Calculations on a neutral vacancy on the Au sublattice (V_Au) in Ba₃Au (Cmcm, orthorhombic) (Au-rich environment, 24 atoms per supercell) with DFT (PBEsol) yield a formation energy of 1.60 eV. Calculations on the (0 0 1) facet of β-SbO₂ (9.1 Å thick layer) with GAM yield a surface energy of 0.86 J/m². With vdW-DF3-opt1, we obtain for the (101) surface of HfTa4Nb5 (P4/mmm) (12.9 Å film) a work function of 3.97 eV. With hybrid DFT (HSE06), we obtain for Ti substituting for Zr in ZrNbV4 (F-43m) (1 in 4) a density of states within about 0.4 eV of the Fermi level of 1.214 states/eV per atom. Calculations on Al₂Ga₄Te₃S₃ (Cm, monoclinic) with SCAN+rVV10 yield a volume of 25.6 Å³ per atom. Calculations on Mg substituting for Zn (Mg_Zn) (site 1 of 2) in ordered Cd₀.₄Zn₀.₆O (R3̄m, rhombohedral) (1 in every 12 substituted) with vdW-DF3-opt1 yield a theoretical gap between filled and empty levels of 0.149 eV. With r²SCAN-L, we obtain for TiMo₂W₃PtAl (P1, triclinic) a formation energy of -0.15 eV per atom. Calculations on Mg substituting for Sc (14-fold site) in Sc3VRu4 (P4/mmm) (1 in 12) with hybrid DFT (HSE06) yield a substitution energy of 1.50 eV. Calculations on the (112̄0) facet of Nb₄AuAlC₂ (P6̄m2, hexagonal) (4.7 Å thick layer) with DFT (PBEsol) yield a work function of 3.85 eV. With DFT (PBEsol), we obtain for Hf substituting for Mn in MnGaGe (P4/nmm) (1 in 8) a density of states within about 0.4 eV of the Fermi level of 0.511 states/eV per atom, a spin polarisation near the Fermi level of -6.18 %, a net spin moment of the cell of 14.53 μB and a largest spin moment on one atom of 2.256 μB. With DFT (PBEsol), we obtain for Pd₁₀Au₂SbAs (I4/mmm, tetragonal) a density of states within about 0.4 eV of the Fermi level of 0.536 states/eV per atom and an energy of mixing from Pd5AuAs and Pd5AuSb in the P4/mmm structure of 9.569 meV/atom. With DFT (PBEsol), we obtain for Fr₃OI (P6₃/mmc, hexagonal) a volume of 41.1 Å³ per atom.